Relaxed structures from a DFT study of gaseous NbF4(NHtBu); name: (tert-butylamido)tetrafluoroniobium

They can include metastable forms and fragments. An ion may have rearranged or come apart. Learned potentials proposed many of the starting structures.

The neutral form of NbF4(NHtBu) (4 C, 4 F, 10 H, 1 N and 1 Nb atoms, singlet), relaxed in ωB97X-D3(BJ):
20
pbc="F F F"
Nb 0.819 -0.59 2.27
F 2.663 -0.383 2.443
F -0.299 -1.629 3.34
F 0.529 0.873 3.414
F 1.099 -2.062 1.139
C -0.908 1.489 -1.125
C -0.249 0.21 -0.596
C 1.098 -0.009 -1.295
C -1.181 -0.988 -0.812
N -0.022 0.408 0.862
H -0.256 2.363 -0.964
H -1.873 1.67 -0.625
H -1.097 1.401 -2.205
H 1.59 -0.922 -0.93
H 0.949 -0.113 -2.381
H 1.768 0.847 -1.117
H -1.381 -1.122 -1.887
H -0.728 -1.914 -0.43
H -2.141 -0.827 -0.298
H -0.38 1.297 1.195

The cation of NbF4(NHtBu) (4 C, 4 F, 10 H, 1 N and 1 Nb atoms, charge +1, doublet), relaxed in ωB97X-D3(BJ):
20
pbc="F F F"
Nb 1.012 -0.681 2.372
F 2.327 0.369 1.705
F 1.982 -1.464 3.695
F -0.208 0.074 3.48
F 0.59 -2.217 1.504
C -0.63 1.65 -1.142
C -0.286 0.251 -0.6
C 1.067 -0.241 -1.115
C -1.421 -0.752 -0.976
N -0.31 0.29 0.844
H 0.135 2.385 -0.85
H -1.613 1.992 -0.782
H -0.667 1.608 -2.24
H 1.312 -1.246 -0.737
H 1.036 -0.314 -2.211
H 1.873 0.459 -0.851
H -1.463 -0.795 -2.075
H -1.208 -1.76 -0.592
H -2.399 -0.415 -0.604
H -1.129 0.808 1.174

The anion of NbF4(NHtBu) (4 C, 4 F, 10 H, 1 N and 1 Nb atoms, charge -1, doublet), relaxed in ωB97X-D3(BJ):
20
pbc="F F F"
Nb -0.432 1.169 2.165
F -0.386 3.075 1.965
F -1.167 -0.039 3.458
F 1.293 1.221 3.169
F -2.185 1.141 1.198
C -0.881 -1.398 -0.366
C 0.197 -0.318 -0.555
C 1.436 -0.941 -1.215
C -0.353 0.804 -1.452
N 0.581 0.231 0.751
H -1.762 -0.959 0.126
H -1.193 -1.829 -1.335
H -0.496 -2.209 0.274
H 1.845 -1.748 -0.584
H 1.189 -1.368 -2.201
H 2.222 -0.18 -1.356
H -1.227 1.266 -0.971
H -0.655 0.415 -2.441
H 0.415 1.581 -1.597
H 1.561 0.087 0.966
